According to DFT (r2SCAN), Rb2BaPuO5 in Immm has an a-axis electron effective mass of 2.9 mₑ and an electron effective mass along the b axis of 13 mₑ.
At the r2SCAN+rVV10 level, C$_{11}$H$_{12}$F$_{6}$ in P-1 shows an electron mass 2° off the a-axis of 6.8 mₑ.
According to r2SCAN+U, Ba(VO)$_{2}$(HSeO$_{3}$)$_{2}$(SeO$_{3}$)$_{2}$ in P2$_{1}$/c has an electron mass 2° off the a-axis of 5.0 mₑ, an electron effective mass along the b axis of 8.8 mₑ and an electron effective mass at 2° from the normal to the ab plane of 12 mₑ.
At the r2SCAN+rVV10 level, Tl$_{3}$TmSb$_{2}$Se$_{6}$ in C2/m shows an effective mass m$_{n}$* for electrons 7° away from [10−1] of 0.14 mₑ, an electron effective mass along the b axis of 0.34 mₑ and an effective mass m$_{n}$* for electrons 14° away from [101] of 0.39 mₑ.